orthorhombic ZrSi (zirconium monosilicide) (#63) / PBEsol / DOS within ~0.4 eV of E_F 0.439 states/eV per atom
orthorhombic Hf3ZrTiN5 (#44), ε_biax = +1.5% in the (001) plane, all other strains zero / r2SCAN / DOS within ~0.2 eV of E_F 0.340 states/eV per atom / strain energy 9.795 meV atom⁻¹ / average in-plane normal stress (+ tensile, − compressive) 9.244 GPa
rhombohedral Sc2GaAlO6 (#146) / r²SCANh / calculated energy gap 5.90 eV
monoclinic PbBi (#12) / PBE / shortest interatomic distance involving Pb 3.157 Å
ZrNBr (Pmmn), +1.6% biaxial strain in the (001) plane / HSE06@PBE / calculated energy gap 2.96 eV
tetragonal Cs2AgSbI6 (cesium silver antimony iodide) (#123) / PET-OMAD-S (machine-learned potential) / formation enthalpy -0.92 eV/atom
BiSbSe3, 2D slab / PBE+D3(BJ) (remark: doubtful) / valence band maximum below the vacuum level 5.69 eV
orthorhombic Zr2TiSiO8 (#65) / PBEsol / calculated direct band gap 1.595 eV